Calculated properties

Compound & Space group & Theory & Result \\
\hline
Hf$_2$N$_2$S & P$\bar{3}$m1 & PBEsol & formation energy from the elements -1.90 eV atom⁻¹ \\
Sc$_2$O$_2$Se & I$\bar{4}$m2 & LDA & lowest optical-branch frequency at the BZ center (negative for an imaginary mode) 70.62 cm-1 \\